Task: estimate the DFT (r2SCAN) result for Al4TiO8 (aluminum titanium oxide) in C2/m.
Answer: electron mass parallel to the b-axis 0.78 m_e and electron effective mass along a direction 14° from [100] 48 m_e

Task: estimate the r2SCAN+rVV10 result for sodium tetraiodoaluminate (NaAlI4) in Pnma.
Answer: electron mass parallel to the b-axis 0.42 m_e, c-axis electron effective mass 3.0 m_e and electron effective mass m_e* along the a direction 4.2 m_e

Task: estimate the r2SCAN+rVV10 result for C16H16N4OS in P-1.
Answer: electron effective mass along a direction 4° from [100] 3.6 m_e, electron effective mass at 6° from the b axis 5.7 m_e and electron m* at 5° relative to the a–b plane normal 45 m_e

Task: estimate the r2SCAN+U+rVV10 result for C14H28CoN2O12 in P-1.
Answer: conduction-band effective mass at 5° from [01−1] 3.8 m_e, conduction-band effective mass at 11° from [011] 27 m_e and effective electron mass at 6° to the a* axis 41 m_e

Task: estimate the DFT (r2SCAN) result for γ-lithium beryllium silicate.
Answer: electron mass parallel to the b-axis 0.58 m_e, c-axis electron effective mass 0.58 m_e and electron effective mass m_e* along the a direction 0.59 m_e

Q: What does r2SCAN+rVV10 give for Tl2GeO3 in Cmc2_1?
A: The electron effective mass m_e* along the a direction is 0.23 m_e, the c-axis electron effective mass is 0.44 m_e and the electron mass parallel to the b-axis is 0.49 m_e.

Q: What does DFT (r2SCAN) give for TlHgRu2O8 (thallium mercury ruthenium oxide) in C2/m?
A: The effective electron mass at 9° to the a* axis is 1.7 m_e, the electron mass parallel to the b-axis is 2.0 m_e and the electron effective mass along a direction 9° from [001] is 25 m_e.

Q: What does r2SCAN+rVV10 give for C16H12N2O4PbS in P-1?
A: The electron effective mass at 3° from the b axis is 3.2 m_e and the effective electron mass at 7° to the a* axis is 8.5 m_e.

Q: What does r2SCAN+U give for Ag2CrF7 (silver chromium fluoride) in C2/c?
A: The effective electron mass at 3° to the a* axis is 3.8 m_e, the electron mass parallel to the b-axis is 13 m_e and the electron effective mass along a direction 3° from [001] is 15 m_e.

Q: What does DFT (r2SCAN) give for BaSrAg2Se2F2 in P4mm?
A: The m_n* parallel to the (001) plane is 0.30 m_e and the c-axis electron effective mass is 0.44 m_e.

Task: estimate the r2SCAN+rVV10 result for ordered SnTe0.5S0.5 in Pmc2_1.
Answer: electron mass parallel to the b-axis 0.18 m_e, electron effective mass m_e* along the a direction 0.26 m_e and c-axis electron effective mass 0.52 m_e

Task: estimate the DFT (r2SCAN) result for clinopyroxene CaMgGe2O6.
Answer: electron effective mass along a direction 7° from [001] 0.39 m_e, effective electron mass at 7° to the a* axis 0.41 m_e and electron mass parallel to the b-axis 0.44 m_e

Task: estimate the r2SCAN+U result for manganese(III) fluoride (MnF3) in P321.
Answer: m_n* parallel to the (001) plane 6.0 m_e and c-axis electron effective mass 1.3 m_e

Task: estimate the DFT (r2SCAN) result for PmSmO2Cl2 in P4mm.
Answer: m_n* parallel to the (001) plane 0.46 m_e and c-axis electron effective mass 0.70 m_e

Q: What does r2SCAN+U give for BiNiSc2O6 in R3?
A: The m_n* parallel to the (001) plane is 3.5 m_e and the c-axis electron effective mass is 1.5 m_e.

Q: What does r2SCAN+rVV10 give for C16H11Cl4CsO6 in P-1?
A: The electron effective mass along a direction 6° from [100] is 2.0 m_e and the electron effective mass at 10° from the b axis is 5.7 m_e.